HSE run on InZr₆C (space group R3̄, No. 148) (remark: doubtful: it includes the strain energy of another functional's geometry) finished: E_f = -0.4 eV atom⁻¹
r²SCAN run on Ir₂CaSiGe (space group P4/nmm, No. 129) finished: E_f = -0.8 eV atom⁻¹